Simulation summary

GLLB-SC run on monoclinic ordered Ge₀.₅Si₀.₅O₂ (space group P2₁/c), uniaxial strain ∥ [001]: +2% finished: directionally averaged hole effective mass (harmonic mean) = 1.608 mₑ
optB88-vdW run on orthorhombic Br1 Cl1 In1 K1 (space group Amm2) finished: directionally averaged hole effective mass (harmonic mean) = 0.404 mₑ
DFT (LDA) run on rhombohedral Cu1 Nb1 O3 (space group R-3c), uniaxial strain ∥ [1-100]: -1.2% finished: directionally averaged hole effective mass (harmonic mean) = 2.384 mₑ, strain-induced change in total energy = 0.334 meV/atom, axial stress under uniaxial loading (tensile positive) = -0.826 GPa
DFT (PBE) run on tetragonal Al1 B1 In2 N4 (space group I-42m) finished: directionally averaged hole effective mass (harmonic mean) = 0.286 mₑ
DFT (LDA) run on ZrSSe (space group C2/m) finished: directionally averaged hole effective mass (harmonic mean) = 0.293 mₑ
DFT (PBEsol) run on Ga2Al2GeO8 (space group C2/m), at 3 GPa finished: directionally averaged hole effective mass (harmonic mean) = 2.815 mₑ
DFT (PBEsol) run on orthorhombic ordered Ga₀.₅Al₀.₅BN₂ (space group Amm2) finished: directionally averaged hole effective mass (harmonic mean) = 0.618 mₑ, G_H = 179.3 GPa, Hill Young's modulus E_H = 439.4 GPa, ν (Hill average) = 0.225, hardness (Vickers, empirical estimate) = 27.07 GPa
DFT (r2SCAN) run on In2Al5PAs6 (space group Cm), +5.4% shear strain between [100] and [010] finished: directionally averaged hole effective mass (harmonic mean) = 0.258 mₑ, strain-induced change in total energy = 7.060 meV/atom, shear stress = 1.748 GPa
DFT (PBE) run on orthorhombic Br2 S1 Sr2 (space group Ibam) (remark: doubtful) finished: directionally averaged hole effective mass (harmonic mean) = 2.250 mₑ
r2SCAN+D3(BJ) run on tetragonal Cl2 Cu1 Na1 (space group P4/mmm) finished: directionally averaged hole effective mass (harmonic mean) = 1.052 mₑ
DFT (PBEsol) run on orthorhombic ordered Hf₀.₅Zr₀.₂₅Ti₀.₂₅O₂ (space group Amm2) (remark: doubtful) finished: directionally averaged hole effective mass (harmonic mean) = 1.785 mₑ
DFT (PBEsol) run on chalcopyrite AgInS₂, (110) in-plane biaxial strain of +1% (remark: doubtful: the gap is so narrow that the bands may be inverted) finished: directionally averaged hole effective mass (harmonic mean) = 0.144 mₑ
DFT (PBEsol) run on Hf4SeS7, sheet finished: directionally averaged hole effective mass (harmonic mean) = 0.226 mₑ
PW91 run on monoclinic O3 Si1 Zn1 (space group C2/m), uniaxial strain ∥ [010]: -0.75% (remark: doubtful) finished: directionally averaged hole effective mass (harmonic mean) = 2.117 mₑ
DFT (PBEsol) run on HfSiC2 (space group R3m) (remark: doubtful) finished: directionally averaged hole effective mass (harmonic mean) = 1.206 mₑ
PBEsol+D3 run on MgCdSn2O6 (space group R3), +1% biaxial strain in the (0001) plane finished: directionally averaged hole effective mass (harmonic mean) = 2.180 mₑ
mBJ run on hexagonal ordered Mg₀.₂Zn₀.₈O (space group P6₃mc) finished: directionally averaged hole effective mass (harmonic mean) = 1.467 mₑ
DFT (PBEsol) run on LiNbO3-type MnTiO₃ (remark: doubtful) finished: directionally averaged hole effective mass (harmonic mean) = 4.395 mₑ
DFT (PBE) run on trigonal Hf1 S3 Se1 Sn1 (space group P3m1), uniaxially strained by +2.4% along [1-100], zero transverse strain finished: directionally averaged hole effective mass (harmonic mean) = 0.334 mₑ
RPBE run on MgZnO2 (space group R-3m), +2% biaxial strain in the (0001) plane finished: directionally averaged hole effective mass (harmonic mean) = 1.296 mₑ, strain-induced change in total energy = 7.988 meV/atom, direction-averaged in-plane stress σ_ip (positive for tension) = 6.167 GPa
DFT (PBEsol) run on tetragonal La1 O6 Rb1 Sn2 (space group P4/mmm), (100) in-plane biaxial strain of +1.5% (remark: doubtful) finished: directionally averaged hole effective mass (harmonic mean) = 2.563 mₑ
DFT (PBEsol) run on tetragonal Ba3 O9 Ti2 Zr1 (space group P4/mmm), (100) in-plane biaxial strain of -3% (remark: doubtful) finished: directionally averaged hole effective mass (harmonic mean) = 1.236 mₑ, strain-induced change in total energy = 29.71 meV/atom
AM05 run on TiGeO4 (space group P-421m) finished: directionally averaged hole effective mass (harmonic mean) = 1.617 mₑ
mBJ run on Sc2BiO4I (space group P4/mmm) finished: directionally averaged hole effective mass (harmonic mean) = 1.528 mₑ